Simulation summary

compound & space group & case & method & result \\
\hline
(001) AgCu surface & C2/m & 4.3 Å thick film & r2SCAN meta-GGA & average nearest-neighbor distance 2.570 Å; film thickness measured between the outermost atomic centers 2.728 Å; minimum atomic pair distance r$_{min}$ 2.471 Å \\
(110) BeZnO$_{2}$ surface & I$\bar{4}$2d & 4.5 Å thick film & DFT (PBEsol) & average nearest-neighbor distance 1.641 Å; film thickness measured between the outermost atomic centers 3.330 Å; minimum atomic pair distance r$_{min}$ 1.532 Å \\
hexagonal La2O3 & P-3m1 & (10-11) surface, 8.9 Å film & DFT (PBEsol) & average nearest-neighbor distance 2.274 Å; film thickness measured between the outermost atomic centers 7.842 Å; minimum atomic pair distance r$_{min}$ 2.167 Å \\
boron phosphide & P$\bar{6}$m2 & sheet, 2 monolayers & rev-vdW-DF2 & average nearest-neighbor distance 1.855 Å; thickness d from the bottommost to the topmost atom 3.643 Å; mean layer spacing 3.629 Å \\
(100) Au$_{3}$CuSn$_{4}$ surface & C2/m & 10.8 Å thick film & DFT (PBEsol) & average nearest-neighbor distance 2.639 Å; film thickness measured between the outermost atomic centers 10.18 Å; minimum atomic pair distance r$_{min}$ 2.561 Å \\
Sb2STe2 & R3m & sheet, 3 layers & PBE+D3(BJ) & average nearest-neighbor distance 2.900 Å; thickness d from the bottommost to the topmost atom 26.45 Å; mean layer spacing 9.664 Å \\
ZrTiO4 & C2/m & (001) surface, 14.4 Å film & DFT (PBEsol) & average nearest-neighbor distance 1.925 Å; film thickness measured between the outermost atomic centers 14.50 Å; minimum atomic pair distance r$_{min}$ 1.816 Å \\
CsRb & P4/mmm & (100) surface, 7.0 Å film & DFT (PBE) & average nearest-neighbor distance 5.112 Å; film thickness measured between the outermost atomic centers 4.093 Å; minimum atomic pair distance r$_{min}$ 5.004 Å \\
(010) ordered In$_{0.5}$Ga$_{0.5}$Sb surface & Cm & 11.4 Å thick film & DFT (PBEsol) & average nearest-neighbor distance 2.873 Å; film thickness measured between the outermost atomic centers 9.419 Å; minimum atomic pair distance r$_{min}$ 2.811 Å \\
(110) half-Heusler ScPdSb surface & - & 6.7 Å thick film & DFT (PBEsol) & average nearest-neighbor distance 2.662 Å; film thickness measured between the outermost atomic centers 4.752 Å; minimum atomic pair distance r$_{min}$ 2.587 Å \\
(100) RuPb$_{2}$ surface & P4$_{2}$/mnm & 6.7 Å thick film & DFT (PBEsol) & average nearest-neighbor distance 2.674 Å; film thickness measured between the outermost atomic centers 4.337 Å; minimum atomic pair distance r$_{min}$ 2.671 Å \\
(010) GaAl$_{2}$As$_{3}$ surface & Imm2 & 12.2 Å thick film & r2SCAN meta-GGA & average nearest-neighbor distance 2.439 Å; film thickness measured between the outermost atomic centers 10.51 Å; minimum atomic pair distance r$_{min}$ 2.420 Å \\
(110) CoNiAl$_{2}$ surface & P4/mmm & 9.9 Å thick film & DFT-LDA & average nearest-neighbor distance 2.392 Å; film thickness measured between the outermost atomic centers 8.137 Å; minimum atomic pair distance r$_{min}$ 2.338 Å \\
(11$\bar{2}$0) ordered Cd$_{0.25}$Hg$_{0.25}$Zn$_{0.5}$S surface & P3m1 & 9.8 Å thick film & DFT (PBEsol) & average nearest-neighbor distance 2.338 Å; film thickness measured between the outermost atomic centers 8.507 Å; minimum atomic pair distance r$_{min}$ 2.236 Å \\
RuIr & R-3m & (11-20) surface, 9.4 Å film & DFT (PBEsol) & average nearest-neighbor distance 2.600 Å; film thickness measured between the outermost atomic centers 7.807 Å; minimum atomic pair distance r$_{min}$ 2.569 Å \\
Al4Ga2Se5S & - & sheet & DFT (PBEsol) & average nearest-neighbor distance 2.399 Å; thickness d from the bottommost to the topmost atom 4.923 Å; length of lattice vector a 6.415 Å; b-axis length 6.415 Å; average bond length from Al to its 4 closest atoms 2.446 Å; average bond length from Ga to its 4 closest atoms 2.487 Å \\